{"formula": "Sc interstitial in a-Si3N4", "case": "energetically preferred site of each cell, arithmetic mean over cells", "xc": "HSE06 on r2SCAN geometries", "remark": "not checked against measurements; a learned potential made the glass; the guest binds to a flaw of the glass in some cells", "transition level ε(3+/+) measured from the VBM [eV]": 1.56}
{"formula": "beta-Si3N4", "sg": "P63/m, #176", "case": "Ir_Si, charge +1, atom: Si with 4 N at 1.70 to 1.76 Å, 2.9 Å from the defect", "xc": "HSE06 ΔSCF on r2SCAN geometries", "remark": "such values missed their lab check; the frozen core may make Si's shifts 10 to 20% too large", "Si 2p core-level shift relative to the perfect crystal [eV]": 0.71}